First-principles data

r²SCAN+rVV10 predicts that the reaction O-SiH2Me* + NH3 → O-SiHMe(NH2)* + H2 (co-reactant's ligand exchange; following O-H* + SiH3Me → O-SiH2Me* + H2; the grafted Si is bonded to one O of the surface) on (101) face of α-cristobalite (SiO₂) bearing 4.9 single silanols (≡Si–OH) per square nanometre (1.63 nm² cell) has a length of the new Si-N bond in the product of 1.74 Å and a length of the new H-O bond in the product of 1.00 Å.